formula & functional & result \\
\hline
P for Si in plane 4 (site 1, with 4 Si as neighbours) at a contact of amorphous Ti0.50Si0.50 on Si, sample 3 & r²SCAN (VASP, relaxed) & segregation energy with respect to a bulk site -0.0269 eV; electron injection barrier shift -0.312 eV; ΔV on dopant incorporation 2.66 Å3 \\
aluminum replacing silicon at site 2 (surrounded by 2 Ge and 2 Si) in atomic layer 2 of sample 3 of an amorphous Ti$_{0.50}$(Si,Ge)0.50 contact on Si$_{0.5}$Ge$_{0.5}$ & PET-MAD (a learned potential, unrelaxed) & segregation energy with respect to a bulk site -0.17 eV \\
P dopant occupying Si site 4 in plane 2 of an amorphous Ni$_{0.50}$Si$_{0.50}$ contact to Si (1 Ni and 4 Si nearest neighbors, sample 2) & a tunnelling model on HSE06 + spin-orbit coupling & log10(contact resistivity in ohm-cm²) -9.15 \\
N migration along O-Si⁴⁺-O in a-SiO$_{2}$ under +4.5% strain (model A, around site 59, Si-O-Si angles 133° and 174°) & HSE06 & formation energy referenced to the atom in crystalline Si 2.55 eV; net energy change on hopping 1.16 eV \\
atomic oxygen on the Al monolayer supported on Ru(0001) & PET-MAD (a learned potential) & ΔE$_{ads}$(O, θ = 1/4 ML) -5.16 eV; O adsorption energy (θ = 1/4 → 1/2 ML) -5.17 eV; E$_{ads}$(O) from 1/2 to 1 ML -5.82 eV; out-of-plane O vibration frequency at 1/4 monolayer 430 cm^-1 \\
Ge(Si3+ site)-O-Si4+ migration pathway of gallium in Si(110)/SiO$_{2}$ interface structure A (strain -1.2%, system charge +1, across #1, Si-O-Si = 125 deg) & HSE06 & net energy change on hopping 1.10 eV; migration barrier height ΔE$_{m}$ 1.62 eV \\
oxygen on Mo_ML/W(110) exposed to 1000 L O$_{2}$ at 250 K & kinetic Monte Carlo on the mean of r²SCAN and BEEF-vdW & oxygen coverage 1 ML \\
(10-13) grain boundary in Ru, second form, with S in hole 1 and S for its tight atom & r²SCAN (CP2K, on a learned potential's structure) & resistance-area product 0.8041 fΩ m² \\
interfacial C in +0.6%-strained Si(001)/SiO$_{2}$ (hop path Si⁰→Si³⁺→O, model A, entry #2: r(Si–Si) = 2.33 Å, θ(Si–O–Si) = 124°) & PET-MAD (a learned potential) & net energy change on hopping 4.59 eV; migration barrier height ΔE$_{m}$ 4.99 eV \\
selenium dopant replacing silicon at film site 8, next to 8 Ti and 1 Si atoms, in sample 7 of an amorphous Ti$_{0.50}$Si$_{0.50}$ contact to silicon & r²SCAN (VASP, relaxed) & segregation energy with respect to a bulk site -1.73 eV; electron injection barrier shift -0.0253 eV; ΔV on dopant incorporation 1.78 Å3 \\
oxygen adlayer formed by exposing Rh(111) to 10 langmuirs of O$_{2}$ at 450 K & kinetic Monte Carlo on the mean of r²SCAN and BEEF-vdW & oxygen coverage 0.39 ML \\
Se dopant occupying Ge site 3 in plane 1 of an amorphous Ti$_{0.50}$Ge$_{0.50}$ contact to Ge (2 Ti and 3 Ge nearest neighbors, sample 1) & r²SCAN (VASP, relaxed) & segregation energy with respect to a bulk site -1.57 eV; electron injection barrier shift -0.0576 eV; ΔV on dopant incorporation 1.52 Å3 \\
tin dopant replacing silicon at film site 1, next to 1 Ti and 3 Si atoms, in sample 10 of an amorphous Ti$_{0.50}$Si$_{0.50}$ contact to silicon & r2SCAN & ΔV on dopant incorporation 7.18 Å3; energy change remaining after removal of the dopant 0.00039 eV; abs(ΔV) remaining after removal of the dopant 0.0098 Å3 \\
Si(001)/SiO$_{2}$ interface model A with C migrating along NH-Si(IV)-O around site 5 (NH substituted for one O, Si-O-Si angles 131° and 146°) & PET-MAD (a learned potential) & net energy change on hopping 0.670 eV; migration barrier height ΔE$_{m}$ 1.43 eV \\
In for Si in plane 3 (site 4, with 4 Si as neighbours) at a contact of amorphous Ti0.50Si0.50 on Si, sample 14 & HSE06 + spin-orbit coupling & segregation energy with respect to a bulk site -1.30 eV; electron injection barrier shift 0.219 eV \\
silicon contacted by amorphous Hf$_{0.50}$Si$_{0.50}$ (sample 4) with Sn in place of Si at site 1 of plane 4 (4 neighboring Si atoms) & a tunnelling model on r²SCAN (VASP, relaxed, force limit: 0.01) & log10(contact resistivity in ohm-cm²) -9.33 \\
a Σ3(112) grain boundary in W with B in hole 1 & PET-MAD (a learned potential) & segregation energy per defect -1.79 eV; grain boundary energy per unit area -1.60 J m-2; excess volume 0.506 Å \\
B hopping along Si⁰-Si³⁺-O at a rough Si(001)/SiO2 interface (entry 19: Si-Si 2.35 Å, Si-O-Si 140°) & HSE06 & formation energy referenced to the atom in crystalline Si 1.88 eV; net energy change on hopping 1.17 eV; migration barrier height ΔE$_{m}$ 2.26 eV \\
O → Si⁴⁺ → NH hop of S in a-SiO$_{2}$ model A (NH on the O site, around 28, Si-O-Si 126°, 147°) & HSE06 & net energy change on hopping -0.969 eV; migration barrier height ΔE$_{m}$ 2.95 eV \\
substitutional Ga on Si site 1 (4 Si neighbors) in the film of the amorphous Ti$_{0.33}$Si$_{0.67}$/Si contact (sample 4) & HSE06 + spin-orbit coupling & segregation energy with respect to a bulk site -1.10 eV; electron injection barrier shift 0.266 eV \\
C-decorated Ru (10$\bar{1}$3) grain boundary (interstitial site 1 + tight substitutional site) & r²SCAN (our DFT code, relaxing) & segregation energy per defect -0.0237 eV; excess volume 0.826 Å; resistance-area product 0.6939 fΩ m² \\
Σ3(112) GB in pure Cu & LDA (SIESTA, on a learned potential's structure, single-ζ) & resistance-area product 0.1017 fΩ m² \\
aluminum dopant replacing silicon at site 3 of atomic plane 5 (coordinated by 4 Si) at the interface between silicon and amorphous Ti$_{0.50}$Si$_{0.50}$, wide sample 3 & HSE06 + spin-orbit coupling & segregation energy with respect to a bulk site -0.931 eV; electron injection barrier shift 0.440 eV \\
phosphorus diffusion via Si³⁺ → O → Si⁴⁺ at a thick, +4.0%-strained Si(001)–SiO$_{2}$ interface (model D, crossing 18, Si–O–Si bond angle of 146°) & PET-MAD (a learned potential) & formation energy referenced to the atom in crystalline Si 4.26 eV; net energy change on hopping 0.161 eV \\